DFT results

MgZnRhO$_{4}$ (Imma, no. 74) was studied in DFT (r2SCAN), where its E$_{form}$ equals -1.71 eV atom⁻¹.